Relaxed structures from a DFT study of an ordered monolayer of the alcohol C4H10O (R-OH → RO* + H*, R = butyl, H* on a surface anion) on bare rutile GeO2(110)

They can include metastable forms, forms that only their symmetry keeps from distorting, and reference structures, such as a clean host or a free molecule. Many lattices were held, and may come from another functional. Learned potentials proposed many of the starting structures, and made any amorphous part.

A slab (4 C, 16 Ge, 10 H and 33 O atoms), relaxed in rev-vdW-DF2 with the first 24 atoms held:
63
Lattice="4.6508 3.3609 0 -3.643 5.0413 0 0 0 36" pbc="T T F"
O 0.502 4.201 1
O 2.828 5.882 1
Ge -0.661 3.361 2.067
Ge 1.665 5.041 2.067
O 0.484 1.776 2.162
O 2.809 3.457 2.162
O -1.805 4.944 2.163
O 0.52 6.625 2.163
Ge 2.324 1.68 2.459
Ge 4.649 3.361 2.459
O 0.502 4.2 3.44
O 2.827 5.881 3.44
O 2.323 1.68 4.256
O 4.649 3.361 4.256
Ge 0.501 4.2 5.282
Ge 2.827 5.881 5.282
O 0.053 2.372 5.391
O 2.378 4.053 5.391
O -1.375 4.349 5.39
O 0.95 6.029 5.39
Ge 1.161 0.84 5.512
Ge 3.486 2.52 5.512
O 2.323 1.68 6.677
O 4.649 3.36 6.677
O 0.479 4.232 7.281
O 2.807 5.909 7.299
O 0.45 1.84 8.533
Ge -0.652 3.389 8.499
O 2.758 3.508 8.534
Ge 1.633 5.041 8.499
Ge 4.629 3.387 8.626
O -1.787 4.921 8.625
O 0.535 6.599 8.625
Ge 2.307 1.702 8.671
O 2.853 5.845 9.71
O 0.508 4.19 9.789
O 4.555 3.49 10.497
O 2.245 1.785 10.597
Ge 2.798 5.923 11.499
O -1.442 4.363 11.644
O 0.959 6.097 11.634
Ge 1.076 0.866 11.829
Ge 3.485 2.603 11.818
Ge 0.439 4.283 11.85
O -0.03 2.448 11.906
O 2.326 4.155 11.912
O 4.624 3.382 12.995
O -1.292 6.68 13.059
H -0.751 5.93 13.525
O 0.156 4.6 13.655
H 1.735 6.669 14.247
H 1.943 3.74 14.334
C 0.982 4.102 14.733
H -1.514 2.521 15.005
H 0.464 3.241 15.193
C 2.136 6.308 15.208
H -1.82 4.957 15.693
C 1.232 5.204 15.749
C -2.408 4.145 16.147
H 0.264 5.631 16.069
H 1.242 7.912 16.368
H 1.682 4.745 16.65
H -1.936 3.873 17.106

A slab (4 C, 16 Ge, 10 H and 33 O atoms), relaxed in rev-vdW-DF2 with the first 24 atoms held:
63
Lattice="-5.9684 3.3609 0 -4.6508 -3.3609 0 0 0 36" pbc="T T F"
O -6.474 -0.84 1
O -4.149 0.84 1
Ge -5.311 0 2.067
Ge -2.986 1.681 2.067
O -4.167 -1.585 2.162
O -8.781 -0.097 2.163
O -1.841 0.096 2.162
O -6.456 1.584 2.163
Ge -2.327 -1.681 2.459
Ge -0.002 0 2.459
O -6.474 -0.841 3.44
O -4.149 0.84 3.44
O -2.328 -1.681 4.256
O -0.002 0 4.256
Ge -6.475 -0.841 5.282
Ge -4.149 0.84 5.282
O -4.598 -0.989 5.391
O -8.351 -0.693 5.39
O -2.272 0.692 5.391
O -6.026 0.988 5.39
Ge -3.49 -2.521 5.512
Ge -1.165 -0.841 5.512
O -2.328 -1.681 6.677
O -0.002 -0.001 6.677
O -6.46 -0.862 7.284
O -4.127 0.808 7.295
Ge -7.609 -1.68 8.499
O -8.747 -0.157 8.537
Ge -5.322 -0.028 8.5
O -6.411 1.531 8.535
O -4.19 -1.561 8.62
O -1.858 0.125 8.62
Ge -8.278 1.655 8.631
Ge -5.957 3.341 8.659
O -4.169 0.866 9.706
O -6.486 -0.824 9.795
O -8.211 1.563 10.502
O -5.904 3.264 10.585
Ge -4.107 0.784 11.491
O -4.539 -1.004 11.658
O -2.274 0.636 11.666
Ge -9.386 0.806 11.819
Ge -7.128 2.444 11.818
Ge -6.436 -0.897 11.881
O -8.342 -0.813 11.906
O -5.914 0.936 11.922
O -8.254 1.621 12.979
O -4.689 -3.313 13.071
H -5.229 -2.567 13.529
O -6.233 -1.267 13.677
H -3.761 -0.448 14.224
H -6.476 0.7 14.367
C -6.42 -0.327 14.762
H -4.008 1.122 15.018
H -7.394 -0.546 15.237
C -3.945 0.033 15.199
H -1.81 0.012 15.649
C -5.281 -0.456 15.758
H -5.192 -1.511 16.075
C -2.762 -0.293 16.108
H -2.706 -1.38 16.288
H -5.55 0.119 16.664
H -2.849 0.207 17.087
